Calculations on the gallium nitride/Ga2Si2O7 interface with dielectric-dependent PBE0 (remark: a learned potential made the glass) yield a computed E_g of the dielectric of 6.837 eV.
With r2SCAN+rVV10, we obtain for cadmium(0001) deposited on B-terminated ditungsten boride (001) (CuAl2 type) a work of interfacial separation per unit area of 1.86 J m-2, an equilibrium contact angle of 0 ° and a separation between the metal and substrate slabs of 1.83 Å.
Calculations on the junction between ZnS1−xSex (x = 0.9375) and ZnxCd1−xS (x = 0.375), (001) orientation, at the in-plane lattice constant of ZnSe with HSE06 + SOC yield a CBO (Zn0.375Cd0.625S relative to ZnS0.0625Se0.9375) of -0.519 eV, a VBO (ZnS0.0625Se0.9375 relative to Zn0.375Cd0.625S) of 0.604 eV, a computed band gap E_g of ZnS0.0625Se0.9375 of 2.345 eV and a computed band gap E_g of Zn0.375Cd0.625S of 2.429 eV.
With r2SCAN with HSE06 band edges, we obtain for the Yb3Ge5–AlGaN2(000-1) interface (remark: this method failed its lab check) an n-type barrier height of 2.19 eV and a p-type barrier height of 2.00 eV.